First-principles data

With r²SCAN + Boltzmann transport with a constant mean free path, we obtain for AlAuSc in P-62c (cell and coordinates from the r²SCAN meta-GGA) (remark: this method missed its lab check; so anisotropic that a polycrystal's value can lie far from the mean) an apparent carrier conc. n_Hall at 295 K (from magnitude of avg. R_H) of 0.525 ×10²² cm⁻³ and a Hall mobility per nm of mean free path at 295 K of 4.46 cm2/V·s. Calculations on a free-standing 1.2 nm thick (110) film of AlCo in Pm-3m (slab of 6 atomic layers, ordered Cl adlayer (8.9 atoms/nm²) on the top surface, 300 K, transport along [001]) with RPBE on rescaled PBEsol geometries (remark: not checked against measurements; the adsorbed atoms are so close that they probably repel and overlap) yield a ballistic conductance per unit width at E − E_F = -0.2 eV of 12.5 G₀/nm, a ballistic conductance per unit width at E − E_F = -0.1 eV of 10.8 G₀/nm, a ballistic conductance per unit width at E − E_F = +0.1 eV of 7.93 G₀/nm and a ballistic conductance per unit width at E − E_F = +0.2 eV of 7.64 G₀/nm.